Computed values

Compound & Case & Functional & Remark & Standard Gibbs energy change (ΔG°, 25 °C) [kJ mol⁻¹] \\
\hline
aqueous conversion of [Hg(C2H4NO2)2(H2O)2] (distorted octahedral, singlet, ligand bound by 2 amine N and 2 carboxyl O) to [Hg(C2H4NO2)2] (seesaw, singlet, ligand bound by 2 amine N and 2 carboxyl O) & balanced by liquid water; ligand, in any protonation state: glycinate & r²SCAN-D4/SMD//B3LYP-D4 with no outer waters & not checked against measurements & -13.8 \\
aqueous conversion of [Cu(C2H2N3)(C2H3N3)(H2O)3]⁺ (square pyramidal, doublet, ligand bound by 2 ring N, protonated at ring N) to [Cu(C2H3N3)2(OH)(H2O)]⁺ (square planar, doublet, ligand bound by 2 ring N, protonated at ring N ×2) & balanced by liquid water; ligand, in any protonation state: 1,2,4-triazole & ωB97M-V/SMD//B3LYP-D4 with no outer waters & not checked against measurements & 21.1 \\
aqueous conversion of [Hf(C4H4O5)(H2O)5]²⁺ (dodecahedral, singlet, ligand bound by 1 alcohol O and 2 carboxyl O, protonated at carboxyl O) to [Hf(C4H4O5)(H2O)6]²⁺ (dodecahedral, singlet, ligand bound by 1 alcohol O and 1 carboxyl O, protonated at carboxyl O) & balanced by liquid water; ligand, in any protonation state: L-malate & PBE0-D3(BJ)/SMD//B3LYP-D4 with no outer waters & not checked against measurements & 0.2 \\
aqueous conversion of [Ce(C2HO4)(H2O)8]³⁺ (capped square antiprismatic, singlet, ligand bound by 1 carboxyl O, protonated at carboxyl O) to [Ce(C2HO4)(H2O)6]³⁺ (square antiprismatic, singlet, ligand bound by 2 carboxyl O, protonated at carboxyl O) & balanced by liquid water; ligand, in any protonation state: oxalate & r²SCAN-D4/SMD//B3LYP-D4 with no outer waters & not checked against measurements & -10.6 \\